Simulation summary

hybrid DFT (HSE06) run on Y4Sc3 in I4/mmm, tetragonal finished: calculated band-gap energy = 0.00 eV
DFT (PBEsol) run on HfGeSi2O8 in Cmm2, (100) surface, 9.2 Å film finished: E_vac − E_CBM = 5.96 eV
DFT (PBEsol) run on ZnIn3AsSe4 in P1, Hf substituting for In (site 2 of 3), 1 in 12 (remark: doubtful: the moment doesn't fit the electron count, so bands are partly filled on this k-mesh) finished: total spin magnetic moment of the cell = 0.835 Bohr magnetons, maximum local spin moment = 0.223 Bohr magnetons
PET-MAD-S 1.6 (machine-learned potential) run on V8Mo3 in C2/m finished: bulk modulus = 165 GPa